At the GGA-PBEsol level, a substitutional phosphorus impurity at the tellurium site (P(Te)) (site 5 of 6) in a sheet of BiSb₃Te₆ (substituted fraction x = 1/12) (remark: doubtful) shows an E_vac − EF of 5.0 eV.
According to LDA, CsCl-type CeTe has a density of states N(E) averaged over approximately EF ± 0.2 eV of 4.115 states/eV per atom, a mean Fermi velocity ⟨vF⟩ of 1.013 10⁵ m/s, a spin polarisation in the vicinity of the Fermi level of 75.14 % and a highest spin moment of any atom of 0.964 μB. In experiments on CeTe (NaCl structure, Fm-3m), the ordered moment is 0.2 μB (for Ce).
According to GGA-PBEsol, a substitutional chlorine impurity at the sulfur site (Cl(S)) in CrNaS₂ (R-3m) (1-in-14 doping, with -3% equibiaxial strain parallel to (0001)) has a total magnetic moment per cell of 20 μB and a highest spin moment of any atom of 2.509 μB.
According to GGA-PBE, ZrHfCN (P4/mmm) has a length of lattice vector a of 3.270 angstrom and a c of 4.617 angstrom.
At the PET-OMat-S (machine-learned potential) level, the (110) face of β-GaN (4.9 Å thin film) shows a surface energy γ of 1.8 J m⁻².
At the PBE0@PBE level, the (110) surface of zinc-blende AlAs (F-43m) (6.1 Å film) shows an electron affinity (EA) of 4.6 eV. Experimentally, AlAs (zincblende, F-43m) has an electron affinity of 3.51 eV (298 K).
According to LDA, a substitutional oxygen impurity at the nitrogen site (O(N)) (site 4 of 4) in InSc₂N₃ (P-3m1) (x_O = 16.7%) has a calculated largest spacing between adjacent energy levels near the Fermi level of 0.553 eV and a calculated energy gap between occupied and unoccupied states of 0.000 eV.
At the LDA level, a neutral vacancy on the arsenic sublattice (V(As)) in Ga₃PAsSb (P3m1) (calculated in a cell of 24 atoms) shows a density of states N(E) averaged over approximately EF ± 0.4 eV of 0.222 states/eV per atom.